Calculated properties

Task: estimate the HSE06-D3(BJ)//r²SCAN+rVV10 result for the etch step (*Si)2(*SiI)SiI + MeOH(g) → (*Si)2(*SiI)Si(OCH3) + HI(g) (MeOH replacing I) on Si(100)-(2×1), with one I on each dimer atom (1.18 nm² cell) (remark: includes the strain of a crowded layer; its k-points omit Γ, so the gap may be too wide).
Answer: calculated band gap of the thin slab before the reaction step, including surface states 1.85 eV, HOMO level of the slab before the etch step (E_vac = 0) -5.86 eV and E_LUMO − E_vac of the slab before reaction -4.02 eV